Simulation summary

formula, symmetry, theory, result, measured
rhombohedral Al5In3Be4S16, R-3m, r2SCAN meta-GGA, crystallographic density D_x 3.44 g/cm³; signed distance to the hull of all other phases (positive above) 73 meV/atom; cohesive energy 4.17 eV atom⁻¹, -
Ba2PdSi2O7, P-421m, r2SCAN meta-GGA, crystallographic density D_x 4.73 g/cm³; cohesive energy 5.75 eV atom⁻¹, -
stannite-type SnHgCu2Se4, -, r2SCAN meta-GGA, crystallographic density D_x 6.41 g/cm³; signed distance to the hull of all other phases (positive above) -1 meV/atom; cohesive energy 3.04 eV atom⁻¹; electronic density of states at the Fermi level N(E_F) 0.01 per eV per atom, "density 6.531 g/cm³ (stannite, 300 K, X-ray)"
AsCl3, P212121, r2SCAN+rVV10, crystallographic density D_x 2.75 g/cm³; signed distance to the hull of all other phases (positive above) -297 meV/atom; cohesive energy 2.65 eV atom⁻¹, -
tetragonal Co5Ti3B2, P4/mbm, r2SCAN meta-GGA, crystallographic density D_x 7.09 g/cm³; electronic density of states at the Fermi level N(E_F) 0.54 per eV per atom, -
orthorhombic AgDySe2, P2_12_12_1, r2SCAN meta-GGA, crystallographic density D_x 7.18 g/cm³; signed distance to the hull of all other phases (positive above) 10 meV/atom, "density 7.12 g/cm³ (orthorhombic, AgErSe2 type, X-ray)"
hexagonal NiMnGe, P-62m, r2SCAN meta-GGA, crystallographic density D_x 7.79 g/cm³; cohesive energy 4.25 eV atom⁻¹; electronic density of states at the Fermi level N(E_F) 0.472 per eV per atom, -
tetragonal TaZr2Te2, I4/mmm, DFT (PBE), crystallographic density D_x 8.12 g/cm³; signed distance to the hull of all other phases (positive above) 111 meV/atom; cohesive energy 5.69 eV atom⁻¹; electronic density of states at the Fermi level N(E_F) 0.47 per eV per atom, -
Tl3Hg2ScO3, P21/m, r2SCAN+rVV10, crystallographic density D_x 10.08 g/cm³; cohesive energy 3.77 eV atom⁻¹, -
tetragonal TaCaBaKO5, P4/nmm, DFT (PBE), crystallographic density D_x 5.40 g/cm³; signed distance to the hull of all other phases (positive above) 175 meV/atom; cohesive energy 5.76 eV atom⁻¹, -
Rb2NaLaSb2, Ibam, r2SCAN meta-GGA, crystallographic density D_x 3.75 g/cm³; cohesive energy 2.78 eV atom⁻¹, -
AgAuBr4, C2/c, rev-vdW-DF2, crystallographic density D_x 6.24 g/cm³; signed distance to the hull of all other phases (positive above) -31 meV/atom, -